Computed values

formula	space group	case	method	remark	top optical phonon [cm-1]	experiment
zinc-blende MgTe	-	ε$_{biax}$ = +0.5% in the (110) plane	PBEsol	without LO-TO splitting	237	unstrained MgTe (phase not stated): zone-centre TO phonon = 235 cm⁻¹ (300 K, Raman spectroscopy)
C4HClN2S2	P21/c	-	rVV10	without LO-TO splitting	3081	-